Computed values

Within r²SCAN, V_Zr[0] in PdRu3Zr2Si3 (Amm2) (supercell size: 36 atoms) is found to have an average nearest-neighbor outward relaxation at the defect site of -0.105 Å and a maximum host-atom displacement Δr_max of 0.442 Å.

NiAs-type MgTe (P63/mmc) was studied in DD-RSH-CAM, where its calculated maximum gap around the Fermi energy equals 1.600 eV and its calculated HOMO-LUMO energy gap ΔE_HL equals 1.600 eV. In experiments on MgTe (phase not stated), the band gap is 3.6 eV.

V_Te[0] in ZnFr2Te2 (C2/c) (supercell size: 30 atoms) was studied in r²SCAN, where its calculated maximum gap around the Fermi energy equals 1.546 eV and its calculated HOMO-LUMO energy gap ΔE_HL equals 1.546 eV.

The (100) surface of IrCoNi2Al4 (I4mm) (10.0 Å film) was studied in GGA-PBEsol, where its surface energy γ equals 2.0 J/m².

Fe_Rh in RhZrP (Pnma) (substituted fraction x = 1/8) was studied in TM, where its near-Fermi-level density of states (DOS, window half-width ≈ 0.4 eV) equals 0.376 states/eV per atom.

Within r2SCAN+D3(BJ)-ATM, As_Se in In2CuS2Se2 (C2) (substituted fraction x = 1/10) is found to have a near-Fermi-level density of states (DOS, window half-width ≈ 0.4 eV) of 0.521 states/eV per atom.

Within optB86b-vdW, a (010)-oriented film of IrAsTe (with a thickness of about 12 Å) is found to have an electron affinity χ of 4.7 eV.

Within r²SCAN, TlGeVCl6 (P312) is found to have a largest local magnetic moment (spin contribution) of 1.872 μ_B.

Vac_V[0] (site 1 of 4) in RhV15 (Pm-3m) (32-site supercell, μ_Rh at the Rh-rich limit) was studied in HSE (remark: doubtful: it includes the strain energy of another functional's geometry), where its ΔE_f equals 2.4 eV.

Within PET-OMAD-S (machine-learned potential), Se_S[0] (site 1 of 2) in Ge7S2Se2Te3 (Cm) (vs. pure elements, 56 atoms/cell) is found to have a ΔE_f of 0.0 eV.

Within r²SCAN, Vac_Ni[0] in NiIr9V2 (P4/mmm) (supercell size: 48 atoms) is found to have an average nearest-neighbor outward relaxation at the defect site of -0.004 Å and a maximum host-atom displacement Δr_max of 0.043 Å.

Within rev-vdW-DF2, Rb_Sr in rock-salt SrO (substituted fraction x = 1/16) (remark: doubtful: it includes the strain energy of another functional's geometry) is found to have an energy of substitution of 4.6 eV.

Within optB86b-vdW, Hf6TiC5N2 (Cm) is found to have a near-Fermi-level density of states (DOS, window half-width ≈ 0.4 eV) of 0.196 states/eV per atom.

In_Sn[0] (site 1 of 3) in Sn4InPd3La2 (P-4m2) (vs. pure elements, 30 atoms/cell) was studied in r2SCAN+SOC (remark: doubtful: it includes the strain energy of another functional's geometry), where its ΔE_f equals 0.0 eV.

WMo (Amm2) was studied in r²SCAN, where its near-Fermi-level density of states (DOS, window half-width ≈ 0.4 eV) equals 0.545 states/eV per atom.

Within LDA, In4Al4P5Sb3 (Pm) is found to have a calculated HOMO-LUMO energy gap ΔE_HL of 0.151 eV.